Computed values

## AgRbSi$_{2}$ [P4/mmm, No. 123]
SevenNet-0 (machine-learned potential) results
remark: doubtful: it relaxed to a cell whose proportions differ from the given one's by over 8%; without LO-TO splitting
highest optical phonon frequency at Γ: 615 cm-1

## Zn$_{2}$Mg$_{2}$S$_{3}$Te [P3m1, No. 156]
r2SCAN meta-GGA results
remark: without LO-TO splitting
highest optical phonon frequency at Γ: 402 cm-1